Computed values

a mean-field microkinetic model on optB88-vdW//rev-vdW-DF2 (worse than guessing on published processes) gives thermal Ru ALD on Ru(0001) with RuF5 as precursor and AlH3(N(CH3)3) as co-reactant (doses: 10 Pa for 2 s then 100 Pa for 10 s, with 5 s purges) (remark: this model missed its lab check; some by-products' volatility is assumed; no growth of Ru, with solid AlF3 favoured; that may be false, as this functional puts deposition too far uphill; the co-reactant alone keeps depositing its own metal; a gap in growth may be false, as a full layer can jam in the model) a net growth per cycle (GPC) of Ru at 200 °C of 0.00 atoms/nm².